First-principles data

* Ba2CeYO5 in Cmc21, #36: r2SCAN+U heat of formation -3.3 eV per atom
* CaCu3Ge in Cmcm, #63: r2SCAN average net Bader charge per Ca atom 1.42 e, average net Bader charge per Cu atom -0.27 e, average net Bader charge per Ge atom -0.62 e
* LiSr2ReN4 in P21/m, #11: r2SCAN bulk modulus divided by modulus of rigidity 1.84, P-wave velocity V_P 4.91 km/s, S-wave velocity V_S 2.76 km/s, Debye-averaged speed of sound 3.07 km/s, θ_D 371 K, κ_ph,min 0.96 W/m·K
* C10H12N2O in P-1: r2SCAN+rVV10 energy separation between the two highest valence bands 0.02 eV
* ZrNbB3 in Cmcm, #63: r2SCAN heat of formation -1.0 eV per atom
* Ag4Au3 in Immm: r2SCAN average volume per atom 17 Å3/atom
* Rb2CdZn2Se4 in C2/m, #12: r2SCAN+rVV10 Zn–Se nearest-neighbor distance 2.41 Å, Cd–Se nearest-neighbor distance 2.77 Å, Rb–Se nearest-neighbor distance 3.49 Å
* Y6P3TeSe2 in C2/m: r2SCAN heat of formation -2.0 eV per atom
* Ta6Mo2Rh in C2/m: r2SCAN average volume of tantalum atoms by Bader partitioning 16.2 Å3, average volume of molybdenum atoms by Bader partitioning 17.6 Å3, average volume of rhodium atoms by Bader partitioning 19.4 Å3
* TiV5Pd2 in P-4m2, #115: r2SCAN heat of formation -0.2 eV per atom
* Cs2P2S6 in Immm, #71: r2SCAN+rVV10 average volume per atom 29 Å3/atom
* Ta3Ir5 in Cmmm, #65: r2SCAN product of resistivity and electron mean free path along the least favourable axis 17.0 ×10⁻¹⁶ Ω m²
* Sc3RhS6 in R-3, #148: r2SCAN shifted to the HSE06 gap ordinary index n_o at 589 nm (E ⊥ c) 3.01, refractive index for 589 nm light polarised parallel to the c-axis 4.26
* MgCoPdO4 in Imma, #74: HSE06 calculated lowest direct bandgap 1.30 eV
* Sr2PdAu3Zn4 in P-4m2, #115: r2SCAN compression modulus 76 GPa
* Ag2HgGeTe2S2 in Fmm2: r2SCAN+rVV10 interband ε_2 at 0.5 eV 1.3, interband ε_2 at 0.75 eV 2.3, interband ε_2 at 1 eV 3.3, interband ε_2 at 1.25 eV 3.8, interband ε_2 at 1.5 eV 4.2, interband ε_2 at 2 eV 7.4